Computed values

* V_O + N near the interface of a-SiO₂ on a-InGaZnO₄, 6.4 angstroms inside the InGaZnO₄ (amorphous) from interface 1: HSE06 (remark: one site in one model) total spin magnetic moment (q = +2) 1 Bohr magnetons, length of the shortest bond formed by the N atom, with O, charge state +2 1.334 Å, IAO charge of the N atom, charge state +2 -0.30 e, Hirshfeld spin population of the most spin-polarized atom, N, charge state +2 0.61 Bohr magnetons
* Si dangling bond with three O neighbors and an added F atom near the polar 4H-SiC/SiO₂ interface, 4.6 Å into the amorphous SiO₂ from interface 1, the Si face (0001) of 4H-SiC against SiO₂: HSE06 (remark: one site in one model) total spin magnetic moment (q = 0) 0.00 Bohr magnetons, length of the shortest bond formed by the F atom, with Si, charge state 0 1.568 Å, IAO charge of the F atom, charge state 0 -0.53 e
* V_O near the SiO₂/Si(110) interface, d = 3.4 Å from interface 2 into a-SiO₂, local coordination 2 × Si: HSE06 (remark: one site in one model) total spin magnetic moment (q = 0) 0.00 Bohr magnetons, d(Si–Si), shortest across the vacancy in the 0 charge state 2.41 Å